DFT results

We ran HSE06 on r²SCAN geometries on an O atom (bonded to 2 In, 1 Ga and 1 Zn; 3.07 Å from the defect) at interstitial H (charge +1; as a hydroxyl; nearest metals In at 2.5 Å, Ga at 2.6 Å, Ga at 2.7 Å, Zn at 2.7 Å and In at 3.0 Å) in amorphous InGaZnO4 (a-InGaZnO4) (remark: such values missed their lab check; a learned potential made the glass; the sign means little, as η is near 1) and found that its electric quadrupole coupling constant C_Q of the O-17 nucleus is 2.00 MHz.